DFT results

TM gives the (110) facet of Y-Sc compound YSc₄ (I4/m) (10.4 Å thick layer) (remark: doubtful: it includes the strain energy of another functional's geometry) a surface energy σ of 1.49 J/m2.
DFT-HSE06 predicts that the (100) facet of indium gallium arsenide In₄GaAs₅ (I4̄) (4.7 Å thick layer) (remark: doubtful: it includes the strain energy of another functional's geometry) has a surface energy σ of 0.94 J/m2.
DFT-HSE06 gives the (101̄1) facet of Pt-Ag compound Pt₄Ag (R3̄m) (4.8 Å thick layer) (remark: doubtful: it includes the strain energy of another functional's geometry) a surface energy σ of 1.71 J/m2.
r²SCAN+rVV10 gives the (110) facet of Ag-In compound AgIn₅ (P4/mmm) (9.2 Å thick layer) a surface energy σ of 0.61 J/m2.
DFT-r2SCAN gives the (100) surface of Pt5Zn2Al (Pbam) (5.4 Å film) a surface energy σ of 1.91 J/m2.
r²SCAN+SOC gives the (100) surface of La5SiTe4 (I4/m) (10.0 Å film) (remark: doubtful: it includes the strain energy of another functional's geometry) a surface energy σ of 0.80 J/m2.
PET-OMat-S (machine-learned potential) predicts that the (100) facet of Mn-Pt-Cu compound MnPtCu₂ (I4/mmm) (5.5 Å thick layer) has a surface energy σ of 1.72 J/m2.
MS-B86bl gives the (110) facet of Hf-Ti-Mo-Co compound HfTiMoCo (F4̄3m) (8.8 Å thick layer) (remark: doubtful: it includes the strain energy of another functional's geometry) a surface energy σ of 2.41 J/m2.
DFT-r2SCAN predicts that the (001) facet of Hf-Ti-In compound Hf₃TiIn (Cmcm) (4.4 Å thick layer) has a surface energy σ of 1.63 J/m2.
DFT-HSE06 predicts that the (112̄0) facet of Mo-Ru-Ni compound Mo₂Ru₃Ni (P3m1) (5.4 Å thick layer) (remark: doubtful: it includes the strain energy of another functional's geometry) has a surface energy σ of 2.84 J/m2.
PET-OMat-S (machine-learned potential) gives the (110) facet of Sc-Zn-In compound Sc₃Zn₂In (P4/mmm) (11.7 Å thick layer) a surface energy σ of 1.12 J/m2.
MS-PBEl predicts that the (100) surface of VMo4 (C2/m) (6.3 Å film) (remark: doubtful: it includes the strain energy of another functional's geometry) has a surface energy σ of 3.16 J/m2.